First-principles data

Formula, Case, Theory, Remark, Initial-state oxygen 1s core-electron binding energy minus its mean value in the film without defects [eV], "ΔE_B(O 1s, initial state) with respect to the same site in the defect-free cell [eV]"
a-InGaZnO₄ obtained at a quenching rate of 270 K ps⁻¹, "O atom (bonded to 3 In and 1 Zn; 3.20 Å from the defect) at an O vacancy holding one H (charge -1; as H on metal; the missing O was bonded to 1 In, 1 Ga and 1 Zn; nearest metals Zn at 1.6 Å, In at 2.0 Å, Ga at 2.5 Å, Zn at 3.1 Å and Zn at 3.5 Å)", r2SCAN, "not checked against measurements; a learned potential made the glass; it may ionize in a larger cell; metals trap two of the electrons, and in HSE06 such forms are almost never as stable as charge +1; includes a lasting rearrangement of the glass; without the cell's charged background, about 0.2 eV higher per unit of positive charge; with the core hole its sign may differ", -0.21, -0.09